Computed values

compound & space group & method & result \\
\hline
AuAlTe2 & P42/m & r2SCAN+rVV10 & minimum Au–Te interatomic distance 2.59 Å; minimum Al–Te interatomic distance 2.66 Å \\
F₁₂GeTe₂ & Pnnm, No. 58 & r2SCAN meta-GGA & elastic shear modulus 5.5 GPa; Young's modulus E 15.2 GPa; Poisson's ratio 0.38; ρ 3.77 g/cm^3; modulus of hydrostatic compression 14.3 GPa; universal anisotropic index 5.1 \\
B₄Ir₃Rh₂Y₂ & Fmmm, No. 69 & r2SCAN meta-GGA & imaginary part of the dielectric constant due to interband transitions at 3 eV 11; imaginary part of the dielectric constant due to interband transitions at 5 eV 9.5 \\
La2MgMnC & P4/mmm & r2SCAN meta-GGA & mean atomic volume 24 Å3/atom \\